DFT results

| crystal | symmetry | case | functional | calculated band gap [eV] |
|---|---|---|---|---|
| AgZnGaSe3 | Cm | (010) surface, 8.0 Å film | N12-SX | 2.47 |
| In2AuPd8 | Immm | - | hybrid DFT (HSE06) | 0.00 |
| ScPd5Ag2 | I4/mmm | (100) surface, 6.0 Å film | hybrid DFT (HSE06) | 0.00 |
| AlNb4SiC2(11-20) surface | P-6m2 | 6.3 Å film | DFT (PBEsol) | 0.00 |